Simulation summary

rhombohedral MgTe2 (R-3m) by DFT (r2SCAN) -> density 4.697 g/cm³, mean distance to the nearest neighbour 2.840 Å, lattice constant a 4.531 Å, lattice constant c 16.67 Å, mean distance from the Te site to its first shell of neighbours 2.779 Å
trigonal AgPtB (P-3m1) by hybrid DFT (HSE06) -> theoretical band gap 0.00 eV